First-principles data

Task: estimate the ωB97X-D3(BJ) result for the gas-phase abstraction pathway from SiH₂I₂ + NH₂ to SiHI₂ + NH₃.
Answer: N-H distance (new bond, second product) 1.01 Å, Mayer's bond order for the new nitrogen-hydrogen bond in the second-listed product 1.00 and partial atomic charge of nitrogen in the second product (Hirshfeld method) -0.33 e

Task: estimate the ωB97X-D3(BJ) result for the reactant complex of the gas-phase oxidative addition Cu(acac) + NH3 → CuH(acac)(NH2) (singlet; acac: acetylacetonate).
Answer: d(N–H) for the bond broken by the reaction 1.02 Å, nitrogen-hydrogen bond order from Mayer analysis for the bond that the reaction breaks 0.97, Cu-N bond distance (bond that forms during the reaction) 1.97 Å, copper-nitrogen bond order from Mayer analysis for the bond that the reaction forms 0.48, Cu-H bond distance (bond that forms during the reaction) 2.41 Å and copper-hydrogen bond order from Mayer analysis for the bond that the reaction forms 0.00